DFT results

Q: What does GGA-PBEsol give for RbAsTe2 [R3m]?
A: The θ$_D$^el is 189.4 K.

Task: estimate the SG4 result for In4NPSbAs [I-4].
Answer: highest Gamma-point phonon wavenumber of the calculated cell 481.9 cm-1 and mixing energy relative to In$_4$NPAs$_2$ and In$_4$NPSb$_2$ in the I$\bar{4}$ structure -3.104 meV per atom

Q: What does HSE give for ordered Hf$_{0.5}$Zr$_{0.5}$TiAs [I4mm, tetragonal] (5 GPa)?
A: The calculated band gap E$_g$ is 0.0 eV.

Q: What does GGA-PBEsol give for CuPtLaCa [P3m1, trigonal]?
A: The incompressibility is 66 GPa.

Q: What does EAM (force field) give for Ti2AlAg [P4/mmm]?
A: The Hill-averaged shear modulus G$_H$ is 23.62 GPa, the Young's modulus (Voigt–Reuss–Hill average) is 64.82 GPa, the elastic tensor component C$_{11}$ is 108.6 GPa, the elastic tensor component C$_{12}$ is 92.46 GPa, the elastic tensor component C$_{13}$ is 70.45 GPa and the elastic tensor component C$_{33}$ is 91.68 GPa.

Task: estimate the LDA result for Y4RuCu3 [P4/mmm].
Answer: formation enthalpy -0.2 eV/atom

Task: estimate the vdW-DF2 result for VW$_3$N$_4$ [P3m1, trigonal] (remark: doubtful: it includes the strain energy of another functional's geometry).
Answer: formation enthalpy -0.4 eV/atom

Q: What does r²SCAN give for ordered Ta$_{0.75}$Nb$_{0.25}$AsSe [Pm, monoclinic]?
A: The density ρ is 8.951 g/cm^3, the average nearest-neighbour interatomic distance is 2.615 Å, the a-axis lattice constant is 6.404 Å, the cell parameter along the b axis is 5.073 Å, the lattice parameter c is 7.145 Å and the ∠(a, c) of the conventional cell is 90.03 °.

Q: What does vdW-DF3-opt2 give for In$_4$Sr$_3$ [Immm, orthorhombic] (remark: doubtful: it relaxed to a cell whose proportions differ from the given one's by over 8%)?
A: The mean density of states in a window of roughly ±0.2 eV centred on E$_F$ is 0.481 states/eV per atom.

Task: estimate the GGA-PBEsol result for Cd$_2$Si [Fm$\bar{3}$m, cubic].
Answer: calculated band gap E$_g$ 0.0 eV

Q: What does LDA give for trigonal NbLiO$_3$ (remark: doubtful: it includes the strain energy of another functional's geometry)?
A: The total energy with respect to the P4mm structure is -95.84 meV per atom.

Task: estimate the GGA-PBEsol result for Sc2SiSe [R-3m].
Answer: ρ$_{0λ}$ within the basal plane 25.14 10⁻¹⁶ Ω m² and product of resistivity and electron mean free path along the c direction 42.21 10⁻¹⁶ Ω m²